Computed values

| Formula | Symmetry | Case | Theory | Electron-phonon mass enhancement parameter λ |
|---|---|---|---|---|
| Ti3ON | Imm2 | spin-orbit: if heavy | linear response in r2SCAN | 0.69 |
| CaMg4Ag2 | P42/mnm | - | linear response in r2SCAN | 0.27 |
| ZrReGe | P-62m | - | linear response in r2SCAN | 0.28 |
| LaNi2Al3 | Cmcm | - | linear response in r2SCAN | 0.23 |
| TiNb3C4 | Cmmm | - | linear response in r2SCAN | 0.77 |
| hexagonal Ti5Si3 | - | - | linear response in r2SCAN | 0.26 |
| Nb3B4 | Immm | - | linear response in r2SCAN | 0.35 |
| Ti3GeN2 | P63/mmc | - | linear response in r2SCAN | 0.53 |
| ordered ScSe0.5S0.5 | R-3m | - | linear response in r2SCAN | 0.49 |
| ScAg5 | C2/m | spin-orbit: if heavy | linear response in r2SCAN | 0.24 |
| ScZrN2 | P4/mmm | spin-orbit: if heavy | linear response in r2SCAN | 0.42 |
| KAg3Al2 | Cmcm | - | linear response in r2SCAN | 0.22 |
| ZnTi3N2 | P63/mmc | - | linear response in r2SCAN | 0.39 |
| Mg5In2 | Ibam | - | linear response in r2SCAN | 0.38 |
| ScCu2P2 | P-3m1 | - | linear response in r2SCAN | 0.31 |
| ScNbGaC | P-6m2 | - | linear response in PBEsol | 0.30 |
| PdAs3 | Im-3 | - | linear response in r2SCAN | 0.67 |
| Zr3InC4 | Pm-3m | - | linear response in r2SCAN | 0.26 |
| Ti4AlCO2 | P63/mmc | - | linear response in r2SCAN | 0.51 |
| CaSmGa2Al2 | Imm2 | - | linear response in r2SCAN | 0.54 |
| Li5Ag | C2/m | - | linear response in PBEsol | 0.39 |
| BaNi2P2 | I4/mmm | - | linear response in r2SCAN | 0.65 |
| Ho3Pd3Ga8 | Immm | - | linear response in r2SCAN | 0.36 |
| Zr5O2N5 | C2/m | - | linear response in r2SCAN | 0.41 |